Calculated properties

cubic calcium metasilicate perovskite (Pm$\bar{3}$m), Ti substitutional on Ca, 1/8 substitution | PBEsol+DMFT | max. long-lived d moment (PM state): 1.946 Bohr magnetons | highest instantaneous on-site magnetic moment of the d electrons: 2.017 Bohr magnetons
Co$_3$Ga$_2$Ge (cobalt gallium germanide) (Cmmm), neutral Ge vacancy, 24-atom supercell | PBEsol+DMFT | max. long-lived d moment (PM state): 0.218 Bohr magnetons | highest instantaneous on-site magnetic moment of the d electrons: 1.383 Bohr magnetons
W$_2$CrPdN (tungsten chromium palladium nitride) (P4/mmm) | PBEsol+DMFT | max. long-lived d moment (PM state): 0.767 Bohr magnetons | highest instantaneous on-site magnetic moment of the d electrons: 2.143 Bohr magnetons | quasi-particle mass in units of the bare band mass: 1.403
full-Heusler Co$_2$FeSi, Zn substitutional on Co, 1/16 substitution | PBEsol+DMFT | max. long-lived d moment (PM state): 2.499 Bohr magnetons | highest instantaneous on-site magnetic moment of the d electrons: 2.708 Bohr magnetons
Sc$_2$CrPt$_9$ intermetallic (P4/mmm), Ta substitutional on Sc, 1/4 substitution | PBEsol+DMFT | max. long-lived d moment (PM state): 3.903 Bohr magnetons | highest instantaneous on-site magnetic moment of the d electrons: 4.064 Bohr magnetons
V$_2$SeS$_3$H$_2$ (Pm) | PBEsol+DMFT | max. long-lived d moment (PM state): 0.000 Bohr magnetons | highest instantaneous on-site magnetic moment of the d electrons: 1.737 Bohr magnetons
VSb$_2$Se$_4$ (C2/m), neutral vanadium vacancy (site 2 of 2), 28-atom supercell | PBEsol+DMFT | max. long-lived d moment (PM state): 3.024 Bohr magnetons | highest instantaneous on-site magnetic moment of the d electrons: 3.172 Bohr magnetons
WNi$_3$ intermetallic (I4/mmm), (100) facet, thickness t = 3.5 Å | PBEsol+DMFT | max. long-lived d moment (PM state): 0.161 Bohr magnetons | highest instantaneous on-site magnetic moment of the d electrons: 1.059 Bohr magnetons | quasi-particle mass in units of the bare band mass: 1.293
CrVP$_2$O$_8$F$_2$ (P$\bar{1}$) | PBEsol+DMFT | max. long-lived d moment (PM state): 2.902 Bohr magnetons | highest instantaneous on-site magnetic moment of the d electrons: 3.057 Bohr magnetons
MnAu$_3$ intermetallic, (100) slab, thickness: approx. 8 Å | PBEsol+DMFT | max. long-lived d moment (PM state): 4.067 Bohr magnetons | highest instantaneous on-site magnetic moment of the d electrons: 4.126 Bohr magnetons
Y3NiAlS7 (P63), As substituting for S (site 3 of 3), 1 in 14 | PBEsol+DMFT | max. long-lived d moment (PM state): 1.551 Bohr magnetons | highest instantaneous on-site magnetic moment of the d electrons: 1.719 Bohr magnetons
MnCoGe (P63/mmc), Mo substituting for Co, 1 in 12 | PBEsol+DMFT | max. long-lived d moment (PM state): 2.779 Bohr magnetons | highest instantaneous on-site magnetic moment of the d electrons: 3.119 Bohr magnetons
ZrRuCoGa intermetallic (F$\bar{4}$3m), Mn substitutional on Co, Mn doping level: 25% | PBEsol+DMFT | max. long-lived d moment (PM state): 2.672 Bohr magnetons | highest instantaneous on-site magnetic moment of the d electrons: 3.042 Bohr magnetons
Ni$_2$P$_2$O$_7$ (nickel pyrophosphate) (C2/m), neutral O vacancy (site 1 of 3), 33-atom supercell | PBEsol+DMFT (remark: not the ground state) | max. long-lived d moment (PM state): 1.898 Bohr magnetons | highest instantaneous on-site magnetic moment of the d electrons: 1.925 Bohr magnetons
Fe$_2$NiAs (iron nickel arsenide) (I4/mmm), Sn substitutional on As, 1/9 substitution | PBEsol+DMFT | max. long-lived d moment (PM state): 2.092 Bohr magnetons | highest instantaneous on-site magnetic moment of the d electrons: 2.476 Bohr magnetons
Pt3Ni2Au (P4/mmm), (110) surface, 3.9 Å film | PBEsol+DMFT | max. long-lived d moment (PM state): 0.596 Bohr magnetons | highest instantaneous on-site magnetic moment of the d electrons: 1.079 Bohr magnetons | quasi-particle mass in units of the bare band mass: 1.774
VPt$_3$ intermetallic (Pm$\bar{3}$m), Zn substitutional on Pt, 1/24 substitution | PBEsol+DMFT | max. long-lived d moment (PM state): 1.504 Bohr magnetons | highest instantaneous on-site magnetic moment of the d electrons: 2.285 Bohr magnetons
CoAg3Zn4 (P4/mmm), (110) surface, 4.0 Å film | PBEsol+DMFT | max. long-lived d moment (PM state): 0.923 Bohr magnetons | highest instantaneous on-site magnetic moment of the d electrons: 1.521 Bohr magnetons | quasi-particle mass in units of the bare band mass: 2.478
Mn$_3$V$_9$Si$_4$ (manganese vanadium silicide) (Pm$\bar{3}$m) | PBEsol+DMFT | max. long-lived d moment (PM state): 0.679 Bohr magnetons | highest instantaneous on-site magnetic moment of the d electrons: 1.971 Bohr magnetons | quasi-particle mass in units of the bare band mass: 1.509
β-ditantalum nitride, Co substitutional on Ta, 1/18 substitution | PBEsol+DMFT | max. long-lived d moment (PM state): 0.733 Bohr magnetons | highest instantaneous on-site magnetic moment of the d electrons: 1.577 Bohr magnetons
Mn2Co4Ga2C (I4/mmm) | PBEsol+DMFT | max. long-lived d moment (PM state): 2.488 Bohr magnetons | highest instantaneous on-site magnetic moment of the d electrons: 2.923 Bohr magnetons
MnIr$_2$Al$_4$ intermetallic, (0001) slab, thickness: approx. 13 Å, indexing: ordered cell, substitution: In for outermost Al | PBEsol+DMFT | max. long-lived d moment (PM state): 3.155 Bohr magnetons | highest instantaneous on-site magnetic moment of the d electrons: 3.366 Bohr magnetons
TiMo$_3$S$_4$Se$_4$ (P3m1), P substitutional on S (site 1 of 4), 1/16 substitution | PBEsol+DMFT | max. long-lived d moment (PM state): 0.063 Bohr magnetons | highest instantaneous on-site magnetic moment of the d electrons: 1.749 Bohr magnetons
Mn$_3$Cr$_3$Fe$_5$Si$_5$ (manganese chromium iron silicide) (R3m) | PBEsol+DMFT | max. long-lived d moment (PM state): 2.278 Bohr magnetons | highest instantaneous on-site magnetic moment of the d electrons: 2.742 Bohr magnetons